Calculations on TiPdCuIn [F-43m] with DFT (PBEsol) yield an elastic constant C44 of 81.43 GPa and a Poisson's ratio (Hill average) of 0.388. With PET-OMAD-S (machine-learned potential), we obtain for MgZnHg2S4 [I-42m] an elastic constant C44 of 28.21 GPa, a Poisson's ratio (Hill average) of 0.359, a longitudinal speed of sound in a polycrystal of 3.951 km/s, a transverse speed of sound in a polycrystal of 1.852 km/s and an elastic Debye temperature of 218.5 K. Calculations on Y2CuSn [P4/mmm] with PET-OMAD-S (machine-learned potential) yield an elastic constant C44 of 45.61 GPa, a Poisson's ratio (Hill average) of 0.307, a longitudinal speed of sound in a polycrystal of 4.051 km/s, a transverse speed of sound in a polycrystal of 2.139 km/s and an elastic Debye temperature of 250.0 K. With MACE-MPA-0 (machine-learned potential), we obtain for YFe2SiP [I4mm] an elastic constant C44 of 95.63 GPa, a Poisson's ratio (Hill average) of 0.241, a longitudinal speed of sound in a polycrystal of 6.449 km/s, a transverse speed of sound in a polycrystal of 3.765 km/s and an elastic Debye temperature of 511.3 K. Calculations on InGa5BSb7 [R3m] with DFT (PBEsol) yield an elastic constant C44 of 27.11 GPa, a Poisson's ratio (Hill average) of 0.267, a Vickers hardness (empirical estimate) of 4.413 GPa, a longitudinal speed of sound in a polycrystal of 4.030 km/s, a transverse speed of sound in a polycrystal of 2.272 km/s and an elastic Debye temperature of 248.4 K. Calculations on Ag2HgSiTe4 [I-42m] with DFT (PBEsol) yield an elastic constant C44 of 21.20 GPa, a Poisson's ratio (Hill average) of 0.363, a longitudinal speed of sound in a polycrystal of 3.234 km/s, a transverse speed of sound in a polycrystal of 1.499 km/s and an elastic Debye temperature of 160.7 K. Calculations on W2Ru3Pt3 [P-6m2] with PET-OMat-S (machine-learned potential) yield an elastic constant C44 of 131.2 GPa, a Poisson's ratio (Hill average) of 0.295, a longitudinal speed of sound in a polycrystal of 5.194 km/s, a transverse speed of sound in a polycrystal of 2.798 km/s and an elastic Debye temperature of 378.5 K. With HSE06 hybrid DFT, we obtain for RhSn2 [Fm-3m] an elastic constant C44 of 31.75 GPa, a Poisson's ratio (Hill average) of 0.368, a longitudinal speed of sound in a polycrystal of 4.271 km/s, a transverse speed of sound in a polycrystal of 1.950 km/s and an elastic Debye temperature of 237.2 K. With PET-OMat-S (machine-learned potential), we obtain for Ta3Si4 [I4/mmm] an elastic constant C44 of 118.0 GPa, a Poisson's ratio (Hill average) of 0.262, a longitudinal speed of sound in a polycrystal of 5.494 km/s, a transverse speed of sound in a polycrystal of 3.122 km/s and an elastic Debye temperature of 415.6 K. Calculations on YNi2Ge [P63/mmc] with SevenNet-0 (machine-learned potential) yield an elastic constant C44 of 42.38 GPa, a Poisson's ratio (Hill average) of 0.305, a longitudinal speed of sound in a polycrystal of 4.436 km/s, a transverse speed of sound in a polycrystal of 2.348 km/s and an elastic Debye temperature of 308.7 K. Calculations on Zn3Hg3Se5Te [P3m1] with PET-OMAD-S (machine-learned potential) yield an elastic constant C44 of 17.64 GPa, a Poisson's ratio (Hill average) of 0.342, a longitudinal speed of sound in a polycrystal of 3.311 km/s, a transverse speed of sound in a polycrystal of 1.621 km/s and an elastic Debye temperature of 182.2 K. Calculations on Ca2MgNBi [P4/mmm] with DFT-LDA yield an elastic constant C44 of 68.18 GPa, a Poisson's ratio (Hill average) of 0.183, a longitudinal speed of sound in a polycrystal of 5.187 km/s, a transverse speed of sound in a polycrystal of 3.231 km/s and an elastic Debye temperature of 389.9 K. With PET-MAD-S 1.6 (machine-learned potential), we obtain for YRuGe3 [I4mm] an elastic constant C44 of 32.85 GPa, a Poisson's ratio (Hill average) of 0.357, a longitudinal speed of sound in a polycrystal of 4.459 km/s, a transverse speed of sound in a polycrystal of 2.104 km/s and an elastic Debye temperature of 264.7 K. With r2SCAN meta-GGA, we obtain for PtIrSi [F-43m] an elastic constant C44 of 67.24 GPa, a Poisson's ratio (Hill average) of 0.330, a longitudinal speed of sound in a polycrystal of 5.052 km/s, a transverse speed of sound in a polycrystal of 2.544 km/s and an elastic Debye temperature of 344.5 K. With PET-MAD-S 1.6 (machine-learned potential), we obtain for Ca3ZnAg2 [P4/mmm] an elastic constant C44 of 24.45 GPa, a Poisson's ratio (Hill average) of 0.289, a longitudinal speed of sound in a polycrystal of 3.895 km/s, a transverse speed of sound in a polycrystal of 2.121 km/s and an elastic Debye temperature of 241.6 K. With MACE-MPA-0 (machine-learned potential), we obtain for Li2TlSbO4 [I-42m] an elastic constant C44 of 8.55 GPa, a Poisson's ratio (Hill average) of 0.380, a longitudinal speed of sound in a polycrystal of 3.618 km/s, a transverse speed of sound in a polycrystal of 1.591 km/s and an elastic Debye temperature of 216.2 K. Calculations on Ti2TaNbN4 [I4/mmm] with MACE-MPA-0 (machine-learned potential) yield an elastic constant C44 of 58.14 GPa, a Poisson's ratio (Hill average) of 0.331, a longitudinal speed of sound in a polycrystal of 6.916 km/s, a transverse speed of sound in a polycrystal of 3.474 km/s and an elastic Debye temperature of 534.3 K. Calculations on Sn4GeS4Se6 [P3m1] with PET-OMAD-S+D3(BJ) (machine-learned potential) (remark: doubtful: it relaxed to a cell whose proportions differ from the given one's by over 8%) yield an elastic constant C44 of 15.10 GPa and a Poisson's ratio (Hill average) of 0.291. Calculations on Mg2PdAg [Fm-3m] with DFT (PBEsol) yield an elastic constant C44 of 58.17 GPa, a Poisson's ratio (Hill average) of 0.339, a longitudinal speed of sound in a polycrystal of 4.458 km/s, a transverse speed of sound in a polycrystal of 2.203 km/s and an elastic Debye temperature of 288.7 K. With SevenNet-l3i5 (machine-learned potential), we obtain for Sc2OS [R-3m] an elastic constant C44 of 91.17 GPa, a Poisson's ratio (Hill average) of 0.248, a longitudinal speed of sound in a polycrystal of 7.280 km/s, a transverse speed of sound in a polycrystal of 4.212 km/s and an elastic Debye temperature of 577.7 K. With PET-OMat-S (machine-learned potential), we obtain for Ba4CdTe5 [I4/mmm] an elastic constant C44 of 10.07 GPa, a Poisson's ratio (Hill average) of 0.274, a longitudinal speed of sound in a polycrystal of 3.042 km/s, a transverse speed of sound in a polycrystal of 1.696 km/s and an elastic Debye temperature of 161.6 K. With Stillinger-Weber (force field), we obtain for Cd3HgZn2Te6 [P3m1] an elastic constant C44 of 15.98 GPa, a Poisson's ratio (Hill average) of 0.319, a longitudinal speed of sound in a polycrystal of 3.407 km/s, a transverse speed of sound in a polycrystal of 1.755 km/s and an elastic Debye temperature of 184.5 K. Calculations on stannite Cu2CdGeSe4 [I-42m] with DFT (PBEsol) yield an elastic constant C44 of 33.10 GPa, a Poisson's ratio (Hill average) of 0.339, a longitudinal speed of sound in a polycrystal of 4.123 km/s, a transverse speed of sound in a polycrystal of 2.037 km/s and an elastic Debye temperature of 240.4 K. Calculations on SrCaNH [R3m] with PET-OMAD-S (machine-learned potential) yield an elastic constant C44 of 64.95 GPa, a Poisson's ratio (Hill average) of 0.080, a longitudinal speed of sound in a polycrystal of 5.949 km/s, a transverse speed of sound in a polycrystal of 4.019 km/s and an elastic Debye temperature of 505.2 K. Calculations on In4Te2SeS [R3m] with PET-MAD-S 1.6+D3(BJ) (machine-learned potential) yield an elastic constant C44 of 11.43 GPa and a Poisson's ratio (Hill average) of 0.265. With SevenNet-0 (machine-learned potential), we obtain for AgInGa4Te4Se4 [P-42m] an elastic constant C44 of 12.76 GPa, a highest zone-centre vibration of the computed cell of 222.6 cm⁻¹, a Poisson's ratio (Hill average) of 0.324, a longitudinal speed of sound in a polycrystal of 2.849 km/s, a transverse speed of sound in a polycrystal of 1.452 km/s and an elastic Debye temperature of 156.7 K. Calculations on half-Heusler ZrPtPb with DFT (PBEsol) yield an elastic constant C44 of 63.10 GPa, a Poisson's ratio (Hill average) of 0.313, a longitudinal speed of sound in a polycrystal of 4.147 km/s, a transverse speed of sound in a polycrystal of 2.163 km/s and an elastic Debye temperature of 256.9 K. With PET-OMAD-S (machine-learned potential), we obtain for Li4ZnN2 [R-3m] an elastic constant C44 of 42.12 GPa, a Poisson's ratio (Hill average) of 0.221, a longitudinal speed of sound in a polycrystal of 6.772 km/s, a transverse speed of sound in a polycrystal of 4.051 km/s and an elastic Debye temperature of 616.9 K. Calculations on Sr3Cr2O6 [I4/mmm] with PET-OMat-S (machine-learned potential) yield an elastic constant C44 of 51.37 GPa, a Poisson's ratio (Hill average) of 0.263, a longitudinal speed of sound in a polycrystal of 6.360 km/s, a transverse speed of sound in a polycrystal of 3.609 km/s and an elastic Debye temperature of 492.9 K. Calculations on AgAlSn [F-43m] with DFT-LDA yield an elastic constant C44 of 19.82 GPa, a Drude plasma energy (mean over directions) of 7.065 eV, a resistivity times mean free path, ρλ (mean over directions) of 11.44 10⁻¹⁶ Ω m², a Poisson's ratio (Hill average) of 0.408, a longitudinal speed of sound in a polycrystal of 3.887 km/s and a transverse speed of sound in a polycrystal of 1.529 km/s. With DFT (PBEsol), we obtain for FrOsF6 [R-3m] an elastic constant C44 of 2.72 GPa, a largest spin moment on one atom of 1.587 μB, a Poisson's ratio (Hill average) of 0.318, a longitudinal speed of sound in a polycrystal of 1.857 km/s, a transverse speed of sound in a polycrystal of 0.960 km/s and an elastic Debye temperature of 118.4 K. With PET-OMat-S (machine-learned potential), we obtain for NaTlBa2Br6 [R3] an elastic constant C44 of 5.87 GPa, a Poisson's ratio (Hill average) of 0.362, a longitudinal speed of sound in a polycrystal of 2.299 km/s, a transverse speed of sound in a polycrystal of 1.068 km/s and an elastic Debye temperature of 103.3 K.